| Crystal | Space group | Case | Functional | Result | lab value |
|---|---|---|---|---|---|
| FrKAlAgCl6 | F-43m, #216 | - | DFT-HSE06 | ρ 3.768 g/cc; average nearest-neighbour interatomic distance 2.643 Å; unit-cell edge length a 10.24 Å; mean distance d_avg of the 6 nearest atoms from the Al site 2.342 Å | - |
| C25H23NS | C2, #5 | - | rVV10 | ρ 1.327 g/cc; average nearest-neighbour interatomic distance 1.154 Å; unit-cell edge length a 17.93 Å; unit-cell edge length b 6.958 Å; length of lattice vector c 17.23 Å; β angle of the conventional unit cell 120.6 degrees | - |
| Ca4PbO5 | I4 | - | DFT-PBEsol | ρ 5.154 g/cc; average nearest-neighbour interatomic distance 2.337 Å; unit-cell edge length a 7.692 Å; length of lattice vector c 4.874 Å; mean distance d_avg of the 6 nearest atoms from the Ca site 2.414 Å | - |
| Nb2Ni | Cmmm | Cmmm order | DFT-r2SCAN | ρ 8.741 g/cc; average nearest-neighbour interatomic distance 2.626 Å; unit-cell edge length a 4.234 Å; unit-cell edge length b 12.70 Å; length of lattice vector c 3.455 Å | - |
| NiSbO4 | I4_1md, #109 | - | DFT-r2SCAN | ρ 6.445 g/cc; average nearest-neighbour interatomic distance 1.935 Å; unit-cell edge length a 6.474 Å; length of lattice vector c 6.010 Å; mean distance d_avg of the 4 nearest atoms from the Sb site 1.975 Å | - |
| HfNbSnS6 | P-31m, #162 | - | r²SCAN+D3(BJ) | ρ 4.994 g/cc; average nearest-neighbour interatomic distance 2.522 Å; unit-cell edge length a 6.155 Å; length of lattice vector c 11.81 Å | - |
| Sn2HfGe3Se12 | P1, #1 | - | DFT-r2SCAN | ρ 4.889 g/cc; average nearest-neighbour interatomic distance 2.412 Å; unit-cell edge length a 6.405 Å; unit-cell edge length b 9.600 Å; length of lattice vector c 9.652 Å; mean distance d_avg of the 4 nearest atoms from the Hf site 2.558 Å | - |
| PtB | Cmcm, #63 | - | DFT-r2SCAN | ρ 15.81 g/cc; average nearest-neighbour interatomic distance 1.995 Å; unit-cell edge length a 3.528 Å; unit-cell edge length b 7.533 Å; length of lattice vector c 3.255 Å; mean distance d_avg of the 7 nearest atoms from the Pt site 2.437 Å | PtB (hexagonal, P63/mmc): density 17.25 g/cm³ (theoretical density) |
| AgZnTe2 | Cm, #8 | - | DFT-PBEsol | ρ 6.181 g/cc; average nearest-neighbour interatomic distance 2.634 Å | - |
| GePbC | Ima2, #46 | under an applied pressure of 9 GPa | DFT-r2SCAN | ρ 9.064 g/cc; average nearest-neighbour interatomic distance 2.063 Å; mean first-shell distance ⟨R⟩ for the Pb site 2.709 Å | - |
| Ni5Sn | R32 | spins alternating (10-10) planes | DFT-PBEsol | ρ 9.702 g/cc; average nearest-neighbour interatomic distance 2.507 Å | - |
| V6Pt7 | R-3m, #166 | - | DFT-PBEsol | ρ 14.17 g/cc; average nearest-neighbour interatomic distance 2.535 Å; unit-cell edge length a 5.104 Å; length of lattice vector c 26.05 Å; mean first-shell distance ⟨R⟩ for the V site 2.940 Å | - |